DFT results

HISS run on O_i in the interfacial region of Si2N2O on Si(001), 0.6 Å into the Si from interface 2, bonded to 2 Si at charge 0, bonded to 2 Si at charge -2, Fermi level at the VBM of Si, against O2 molecules (remark: one site in one model; the defect moves or rebonds away from this site; not checked against measurements) finished: formation energy (charge 0) = -4.15 eV, formation energy (charge -1) = 0.53 eV
DD-PBE0 run on F_O defect in a-In-Ga-Zn-O with a cation ratio of In:Ga:Zn = 2:1:1, at an O site originally bonded to Ga at 1.86 Å, Ga at 1.90 Å, In at 2.05 Å, Fermi level at the conduction band minimum, against ½F2 and ½O2 (remark: a learned potential made the glass; not checked against measurements; one site in one model; includes a lasting rearrangement of the glass) finished: formation energy (charge +1) = -0.75 eV
HISS run on Si substituting for Al near the a-Al2O3/a-InGaZn4O7 interface, 0.8 Å into the amorphous Al2O3 from interface 1, at a site bonded to 4 O, Fermi level at the VBM of amorphous InGaZn4O7, against Si and fcc Al (remark: one site in one model; a hybrid's energy for a metal is a doubtful reference; not checked against measurements) finished: formation energy (charge +1) = -2.40 eV
r2SCAN+rVV10//rev-vdW-DF2 run on cyclo[CCCH2CH2CCHCH2CH]* on Ir(100) (remark: the same calculation in rev-vdW-DF2 missed its lab check) finished: formation energy (against CH4(g) and H2(g)) = 6.97 eV